DFT results

compound & symmetry & method & result \\
\hline
Sc2MnSi2 & C2/m & r2SCAN & C46 0.1 GPa \\
Ni8SiB2 & C2/m & r2SCAN & C11 367 GPa; C12 162 GPa; C13 183 GPa; C22 409 GPa; C23 166 GPa; C33 351 GPa \\